Calculated properties

Within r2SCAN+rVV10, hexagonal BiAcLi (10-10) (P-6m2, hexagonal) is found to have a specific surface energy of 0.84 J/m². Within r2SCAN+rVV10, orthorhombic Ir5Y6 (0 0 1) (Immm, orthorhombic) (alt. termination) is found to have a specific surface energy of 1.62 J/m². Within r2SCAN+rVV10, the (221) surface of CuBSeS (Cc) is found to have a specific surface energy of 0.60 J/m². Within r2SCAN+rVV10, monoclinic Bi3OsTh4 (1 2 1) (P2/c, monoclinic) is found to have a specific surface energy of 0.87 J/m².